DFT results

Ti<sub>4</sub>CAs<sub>2</sub>P [P-3m1] by DFT (r2SCAN) → interband imaginary permittivity ε″ at 3 eV 14, interband imaginary permittivity ε″ at 5 eV 12
Sn<sub>2</sub>SrSb [P4/mmm] by r2SCAN+rVV10 → interband imaginary permittivity ε″ at 0.5 eV 75, interband imaginary permittivity ε″ at 0.75 eV 66, interband imaginary permittivity ε″ at 1 eV 57, interband imaginary permittivity ε″ at 1.25 eV 41, interband imaginary permittivity ε″ at 1.5 eV 33, interband imaginary permittivity ε″ at 2 eV 17
WNb<sub>8</sub> [I4/mmm] by DFT (r2SCAN) → interband imaginary permittivity ε″ at 3 eV 19, interband imaginary permittivity ε″ at 5 eV 23
HfTiRuRh [F-43m] by DFT (r2SCAN) → interband imaginary permittivity ε″ at 3 eV 19, interband imaginary permittivity ε″ at 5 eV 14
PtPdLaSb<sub>2</sub> [P4/nmm] by DFT (r2SCAN) → interband imaginary permittivity ε″ at 0.5 eV 58, interband imaginary permittivity ε″ at 0.75 eV 45, interband imaginary permittivity ε″ at 1 eV 25, interband imaginary permittivity ε″ at 1.25 eV 17, interband imaginary permittivity ε″ at 1.5 eV 14, interband imaginary permittivity ε″ at 2 eV 18
BaMg3Ir [Pm-3m] by DFT (r2SCAN) → interband imaginary permittivity ε″ at 0.5 eV 7.3, interband imaginary permittivity ε″ at 0.75 eV 4.6, interband imaginary permittivity ε″ at 1 eV 3.5, interband imaginary permittivity ε″ at 1.25 eV 3.1, interband imaginary permittivity ε″ at 1.5 eV 3.0, interband imaginary permittivity ε″ at 2 eV 11
PdZr<sub>2</sub>Sb<sub>3</sub> [P-4m2] by DFT (r2SCAN) → interband imaginary permittivity ε″ at 0.5 eV 24, interband imaginary permittivity ε″ at 0.75 eV 32, interband imaginary permittivity ε″ at 1 eV 29, interband imaginary permittivity ε″ at 1.25 eV 19, interband imaginary permittivity ε″ at 1.5 eV 20, interband imaginary permittivity ε″ at 2 eV 15
VNiTe [P-3m1] by r2SCAN+rVV10 → interband imaginary permittivity ε″ at 0.5 eV 47, interband imaginary permittivity ε″ at 0.75 eV 17, interband imaginary permittivity ε″ at 1 eV 18, interband imaginary permittivity ε″ at 1.25 eV 16, interband imaginary permittivity ε″ at 1.5 eV 19, interband imaginary permittivity ε″ at 2 eV 18
InNi<sub>4</sub>Y<sub>2</sub>Ge<sub>3</sub> [P-4m2] by DFT (r2SCAN) → interband imaginary permittivity ε″ at 0.5 eV 64, interband imaginary permittivity ε″ at 0.75 eV 33, interband imaginary permittivity ε″ at 1 eV 20, interband imaginary permittivity ε″ at 1.25 eV 15, interband imaginary permittivity ε″ at 1.5 eV 12, interband imaginary permittivity ε″ at 2 eV 13
Sn<sub>2</sub>ZnCuBa [I-4m2] by DFT (r2SCAN) → interband imaginary permittivity ε″ at 0.5 eV 34, interband imaginary permittivity ε″ at 0.75 eV 13, interband imaginary permittivity ε″ at 1 eV 12, interband imaginary permittivity ε″ at 1.25 eV 15, interband imaginary permittivity ε″ at 1.5 eV 16, interband imaginary permittivity ε″ at 2 eV 17
Y<sub>5</sub>As<sub>4</sub>S [Immm] by DFT (r2SCAN) → interband imaginary permittivity ε″ at 3 eV 8.8, interband imaginary permittivity ε″ at 5 eV 8.7
Rh<sub>3</sub>Co<sub>2</sub>Ca<sub>2</sub>B<sub>4</sub> [Fmmm] by DFT (r2SCAN) → interband imaginary permittivity ε″ at 3 eV 11, interband imaginary permittivity ε″ at 5 eV 6.2